gaseous WPhF5, name: pentafluoro(phenyl)tungsten by G0W0@ωB97X-D3(BJ)//ωB97X-D3(BJ) (remark: not checked against measurements) => binding energy of occupied level 1, counted from the highest, with levels of like energy grouped 9.8 eV, binding energy of occupied level 2, counted from the highest, with levels of like energy grouped 9.8 eV, binding energy of occupied level 3, counted from the highest, with levels of like energy grouped 11.3 eV, binding energy of occupied level 4, counted from the highest, with levels of like energy grouped 12.8 eV, binding energy of occupied level 5, counted from the highest, with levels of like energy grouped 13.2 eV, binding energy of occupied level 6, counted from the highest, with levels of like energy grouped 13.8 eV
gaseous SiCl2(OiPr), name: dichloro(isopropoxo)silicon by G0W0@ωB97X-D3(BJ)//ωB97X-D3(BJ) (remark: not checked against measurements) => binding energy of occupied level 1, counted from the highest, with levels of like energy grouped 8.8 eV, binding energy of occupied level 2, counted from the highest, with levels of like energy grouped 11.5 eV, binding energy of occupied level 3, counted from the highest, with levels of like energy grouped 11.8 eV, binding energy of occupied level 4, counted from the highest, with levels of like energy grouped 11.9 eV, binding energy of occupied level 5, counted from the highest, with levels of like energy grouped 12.2 eV, binding energy of occupied level 6, counted from the highest, with levels of like energy grouped 12.5 eV
gaseous MgCl(NEt2), name: chloro(diethylamido)magnesium by G0W0@ωB97X-D3(BJ)//ωB97X-D3(BJ) => binding energy of occupied level 1, counted from the highest, with levels of like energy grouped 7.9 eV
gaseous SiF(NMe2)3, name: tris(dimethylamino)fluorosilane by G0W0@ωB97X-D3(BJ)//ωB97X-D3(BJ) => binding energy of occupied level 1, counted from the highest, with levels of like energy grouped 8.7 eV, binding energy of occupied level 2, counted from the highest, with levels of like energy grouped 12.3 eV, binding energy of occupied level 3, counted from the highest, with levels of like energy grouped 13.1 eV, binding energy of occupied level 4, counted from the highest, with levels of like energy grouped 13.4 eV, binding energy of occupied level 5, counted from the highest, with levels of like energy grouped 13.9 eV, binding energy of occupied level 6, counted from the highest, with levels of like energy grouped 14.5 eV